DFT results

r2SCAN meta-GGA run on orthorhombic Ta3N5, substitutional Re impurity at the Ta site (Re_Ta), 8f Wyckoff site, 6 N neighbours, mean distance 2.09 Å (remark: this charge state isn't settled) finished: distance from the Re atom to its nearest neighbour, N (charge -1) = 1.96 Å, displacement of the Re atom from the lattice site (charge -1) = 0.02 Å, distance from the Re atom to its nearest neighbour, N (charge -2) = 1.93 Å, displacement of the Re atom from the lattice site (charge -2) = 0.30 Å